PBEsol gives Ti5NbRh2 in P-4m2 (remark: without LO-TO splitting) a highest Γ-point phonon frequency of 316 1/cm.

HSE06 gives rubidium tellurate in I4/mmm, tetragonal (remark: doubtful: two programs disagree under PBEsol) a calculated Eg of 2.93 eV.

B3PW91 gives Bi2TlO4F in C2/m, monoclinic a calculated Eg of 3.01 eV.

LDA predicts that β-tungsten monoboride (+2.4% [010] uniaxial strain) has a calculated Eg of 0.00 eV. In experiments on unstrained WB (β, orthorhombic Bf CrB-type, Cmcm), the band gap is 0 eV (metallic, no gap).

PBEsol gives calcium thioaluminate in I422, tetragonal a long-wavelength index of refraction (isotropic average) of 2.297 and an extraordinary minus ordinary refractive index of 0.131.

HSE06 predicts that MgScAu2 in P6_3/mmc, hexagonal has a calculated Eg of 0.00 eV.

AM05 predicts that Ta2PdSb3 in P-4m2 has a V/N of 19.8 Å³/atom.

vdW-DF-C09 gives Sn4SSeTe2 in Pmm2 a formation energy of -0.45 eV atom⁻¹.

PET-MAD-S 1.6 (machine-learned potential) gives GaAlPN in Pmm2 a V/N of 15.1 Å³/atom.

HSE06 predicts that barium aluminate in P6_322, hexagonal has a calculated lowest direct bandgap of 5.776 eV. Measurements on BaAl2O4 (P63) find a band gap of 5.8 eV (approximate).

r2SCAN predicts that Ag2Sc2S3Se in C2 (remark: doubtful) has a directionally averaged hole effective mass (harmonic mean) of 1.416 m_e.

LDA predicts that zinc-blende magnesium selenide in F-43m, cubic has a calculated Eg of 2.54 eV. Measurements on it find a band gap of 4.0 eV (zincblende).

HSE06 gives TiMo2 in Cmme, orthorhombic (remark: doubtful: it includes the strain energy of another functional's geometry) a formation energy of 0.03 eV atom⁻¹.

PBEsol predicts that TiNbRu2 in Fm-3m has an incompressibility of 246 GPa.

PET-OMAD-S (machine-learned potential) predicts that GeSi7 in Amm2, orthorhombic has a κl,avg (300 K) of 49.34 W/(m·K) and a lattice thermal conductivity (κxx + κyy + κzz)/3 at 300 K with one isotope per element of 53.73 W/(m·K).

r2SCAN+D3(BJ)-ATM gives BaLu2O4 in Fd-3m, cubic an electron effective mass m* of 0.41 m_e.

PBEsol gives Sc4Si3 in I-43d, cubic a V/N of 19.0 Å³/atom.

r2SCAN predicts that MgCdZnSe2S in C2, monoclinic has an average bond length from S to its 4 closest atoms of 2.438 Å and an average bond length from Se to its 4 closest atoms of 2.567 Å.

PET-OMat-S+D3(BJ) (machine-learned potential) gives Sr3Se2Te in P-3m1 a formation energy of -1.99 eV atom⁻¹.

optB88-vdW predicts that MgZr3N in Pmmm, orthorhombic has a density of states within about 0.2 eV of the Fermi energy of 0.584 states/eV per atom.

WC predicts that Zr2MgAl in Cmmm has a calculated Eg of 0.00 eV.

r2SCAN predicts that Ga5AlPSb5 in P3m1 has a lowest zone-centre optic mode frequency (negative when imaginary) of 31.09 1/cm, a κl,avg (300 K) of 17.25 W/(m·K), a κ_lat ⊥ c at 300 K of 19.37 W/(m·K) and a lattice thermal conductivity (κxx + κyy + κzz)/3 at 300 K with one isotope per element of 17.58 W/(m·K).

PBEsol predicts that TiSnS4 in I-4 has an incompressibility of 15 GPa.

r2SCAN gives Ag3TaSSe3 in R3m, rhombohedral (-0.75% isotropic strain within the (0001) plane) (remark: doubtful: two programs disagree under PBEsol) an extraordinary minus ordinary refractive index of 0.042.

AM05 predicts that VAgZn2 in P4/mmm, tetragonal (with the lattice vectors of VAgAl2) has a density of states within about 0.2 eV of the Fermi energy of 0.602 states/eV per atom and an average band velocity magnitude at EF of 3.991 10⁵ m/s.

r2SCAN+rVV10 predicts that V6ZnAu in Pm-3, cubic has a calculated Eg of 0.00 eV.

r2SCAN gives chalcopyrite zinc silicon phosphide in I-42d, tetragonal a formation energy of -0.40 eV atom⁻¹. Experiment gives it a formation enthalpy of -123.9 kJ/mol.

r2SCAN gives SrNiCu2 in R-3m, rhombohedral a density of states within about 0.2 eV of the Fermi energy of 0.470 states/eV per atom, an average band velocity magnitude at EF of 5.168 10⁵ m/s, a ħω_p (directional average) of 4.761 eV, an in-plane Drude plasma frequency of 5.422 eV, a Drude plasma energy ħω_p along the c axis of 3.033 eV and a direction-averaged ρλ of 14.37 10⁻¹⁶ Ω m².

HSE06 gives MgCd3S2Se2 in R3m, rhombohedral (-1% isotropic strain within the (0001) plane) (remark: without LO-TO splitting) a highest Γ-point phonon frequency of 313 1/cm.

HSE06 gives MnFe2Ni in P4/mmm, tetragonal (at 2.5 GPa) (remark: without LO-TO splitting) a highest Γ-point phonon frequency of 300 1/cm.

MGGAC predicts that MgCdPt2In2 in P-4m2 has a density of states within about 0.4 eV of the Fermi energy of 0.415 states/eV per atom.

HSE06 gives ZnRuGa in Pmmm, orthorhombic a density of states within about 0.2 eV of the Fermi energy of 0.399 states/eV per atom, an average band velocity magnitude at EF of 6.532 10⁵ m/s, a Voigt–Reuss–Hill shear modulus of 60.25 GPa, a Hill Young's modulus EH of 156.6 GPa, a Poisson's ratio from the Hill-averaged bulk and shear moduli of 0.300 and a longitudinal acoustic velocity (polycrystalline average) of 5.192 km s⁻¹.